Mg3Sn5O8 in Cmm2, sheet, 1 layer by HLE17 -> reciprocal of the direction-averaged inverse hole effective mass 3.358 m0